DFT results

DFT-r2SCAN predicts that Ca2Ag3AlGe4 [P-4m2] has a λ_dip (reflectance) of 540 nm and a R_min at the reflectivity dip of 42 %.
DFT-r2SCAN predicts that Zr4Sb3 [I-43d] has a λ_dip (reflectance) of 460 nm and a R_min at the reflectivity dip of 38 %.
DFT-r2SCAN gives LaNi2Ga2 [I4/mmm] a λ_dip (reflectance) of 490 nm and a R_min at the reflectivity dip of 48 %.
DFT-r2SCAN gives Y2Rh4Cu2B [I4/mmm] a λ_dip (reflectance) of 500 nm and a R_min at the reflectivity dip of 50 %.
DFT-r2SCAN predicts that TiCuAl2 [P4/mmm] has a λ_dip (reflectance) of 700 nm and a R_min at the reflectivity dip of 53 %.
DFT-r2SCAN gives LaY3Al4 [P4/mmm] a λ_dip (reflectance) of 500 nm and a R_min at the reflectivity dip of 59 %.
r²SCAN+U gives BaLaMn2O6 [P4/mmm] a λ_dip (reflectance) of 500 nm and a R_min at the reflectivity dip of 6 %.
DFT-r2SCAN gives Nd2Zn15Ge2 [R-3m] a λ_dip (reflectance) of 610 nm and a R_min at the reflectivity dip of 60 %.
DFT-r2SCAN predicts that Ti5MoBi2 [I4/mmm] has a λ_dip (reflectance) of 480 nm and a R_min at the reflectivity dip of 51 %.
DFT-r2SCAN predicts that ScNiSi2 [Cmcm] has a λ_dip (reflectance) of 650 nm and a R_min at the reflectivity dip of 46 %.
DFT-r2SCAN gives YPd2CuAl4 [R-3m] a λ_dip (reflectance) of 400 nm and a R_min at the reflectivity dip of 40 %.
DFT-r2SCAN gives Hf2ZrIrAu2Ga3 [Amm2] a λ_dip (reflectance) of 550 nm and a R_min at the reflectivity dip of 47 %.